Calculated properties

tantalum arsenide (No. 109) by PBEsol → lowest q = 0 optical phonon frequency ν_opt (minus sign if imaginary) 125.2 cm⁻¹
SrTiO3 (Pm-3m), on the lattice of SrZrO3 by PBEsol → lowest q = 0 optical phonon frequency ν_opt (minus sign if imaginary) -351.4 cm⁻¹
hexagonal close-packed iridium, at 20 GPa by GFN1-xTB (tight binding) → lowest q = 0 optical phonon frequency ν_opt (minus sign if imaginary) 82.18 cm⁻¹
Cu3TeS3Cl (R3m) by PBE → lowest q = 0 optical phonon frequency ν_opt (minus sign if imaginary) 54.18 cm⁻¹